r2SCAN+rVV10 run on MnIn (P6/mmm) finished: density of states N(E) averaged over approximately EF ± 0.2 eV = 0.494 states/eV per atom, spin polarization ratio near the Fermi energy = -44.17 %, maximum spin magnetic moment on a single atom = 3.783 μ_B
LDA run on rhombohedral BTO (R3m) finished: average high-frequency dielectric constant = 5.843, long-wavelength refractive index n∞ averaged over polarisation directions = 2.417, birefringence (ne − no) = -0.122; vs observed: BaTiO3 (P4mm): electronic permittivity 5.8 (square of refractive index), size of the birefringence 0.07 (single crystal); BaTiO3 (perovskite): refractive index 2.4 (optical)
PET-OMAD-S (machine-learned potential) run on ScGe (Cmcm) finished: volume = 19 Å³/atom
PBEsol run on CsZn4P2As (P4/mmm) (remark: doubtful: two programs disagree under PBEsol) finished: lowest optical phonon frequency at Γ (imaginary shown as negative) = 22.46 1/cm
rev-vdW-DF2 run on CsRbAu2Cl2F4 (Cm) finished: enthalpy of formation = -1.6 eV per atom
r2SCAN run on HfTaN (hafnium tantalum nitride) (P3m1) finished: density of states N(E) averaged over approximately EF ± 0.2 eV = 0.215 states/eV per atom, average Fermi velocity = 5.110 10⁵ m/s, polarization-averaged intraband plasma energy = 3.579 eV, intraband plasma energy for polarisation parallel to the basal plane = 3.287 eV, unscreened plasma frequency along c = 4.100 eV, (ρλ)_avg over directions = 24.18 10⁻¹⁶ Ω m²
PET-MAD-S 1.6 (machine-learned potential) run on In4PbS3 (I4/mmm) finished: volume = 25 Å³/atom
LDA run on Fe3Ni3SbAs2 (P-62m) (remark: not the ground state) finished: density of states N(E) averaged over approximately EF ± 0.4 eV = 0.946 states/eV per atom, spin polarization ratio near the Fermi energy = -49.75 %, maximum spin magnetic moment on a single atom = 2.615 μ_B